AM05 gives Ba₃Pd₇In₂ (C2/m, #12) (remark: doubtful: it includes the strain energy of another functional's geometry) a ΔEf of -0.58 eV per atom. SevenNet-l3i5 (machine-learned potential) gives GaNbO₄ (Pnc2, #30) a ΔEf of -2.21 eV per atom. HSE06 gives Ba₂Mg₄AgAuSi₂ (Amm2, #38) (remark: doubtful: it includes the strain energy of another functional's geometry) a ΔEf of -0.40 eV per atom. MACE-MPA-0 (machine-learned potential) gives CaCu₃AuAl₈ (C2/m, #12) a ΔEf of -0.28 eV per atom. r²SCAN gives Pt₆Cu₃NiAl₆ (I4mm, #107) a ΔEf of -0.52 eV per atom. GGA-PBEsol gives Rh₆Al₆Si₂Ge (R3̄, #148) a ΔEf of -0.78 eV per atom. HSE06 gives Ca₃CuIn₃Si₂ (P6̄2m, #189) (remark: doubtful: it includes the strain energy of another functional's geometry) a ΔEf of -0.41 eV per atom. GGA-PBEsol predicts that CaMg₂AsP (Cmmm, #65) has a ΔEf of -0.74 eV per atom. GGA-PBEsol gives CuSnSb (F-43m) a ΔEf of 0.03 eV per atom. r2SCAN+rVV10 gives PbBiPO₅ (P1̄, #2) a ΔEf of -1.97 eV per atom. GGA-PBEsol predicts that SrMg4Ga2 (Cmmm) has a ΔEf of -0.24 eV per atom. MACE-MPA-0 (machine-learned potential) gives Sn3SiSe6O2 (C222) a ΔEf of -0.46 eV per atom. GGA-PBEsol predicts that Ca₄Ir₂Rh₂AlGa (C2, #5) has a ΔEf of -0.56 eV per atom. HSE06 predicts that Ti₃Pt₃Ge₂Si (Imm2, #44) (remark: doubtful: it includes the strain energy of another functional's geometry) has a ΔEf of -1.07 eV per atom. rVV10 predicts that HfTaS₂Se₂ (Cm, #8) has a ΔEf of -1.18 eV per atom. PET-OMat-S (machine-learned potential) gives Ga₂AlB₂P₅ (Cm, #8) a ΔEf of -0.30 eV per atom. r²SCAN predicts that NiWO4 (P21/c) has a ΔEf of -1.92 eV per atom. Experimentally, NiWO4 (P2/c) has a formation enthalpy of -1128 kJ/mol (298 K). HSE06 predicts that TaIr₂ (I4₁/amd, #141) (remark: doubtful: it includes the strain energy of another functional's geometry) has a ΔEf of -0.84 eV per atom. vdW-DF2 predicts that Hf₃Nb₂Mo₃C₄ (P3m1, #156) (remark: doubtful: it includes the strain energy of another functional's geometry) has a ΔEf of -0.18 eV per atom. r²SCAN predicts that Sc₂Zn (Pnma, #62) has a ΔEf of -0.32 eV per atom. r2SCAN+rVV10 predicts that Ag₆GeSO₈ (I4₁/amd, #141) has a ΔEf of -0.89 eV per atom. optB86b-vdW gives Ti2W2AlC3 (P63mc) a ΔEf of -0.55 eV per atom. GGA-PBEsol gives Hf6InGaN (P3m1) a ΔEf of -0.61 eV per atom. LDA predicts that MnNi6Ga (P-6m2) (remark: doubtful: it includes the strain energy of another functional's geometry) has a ΔEf of -0.14 eV per atom.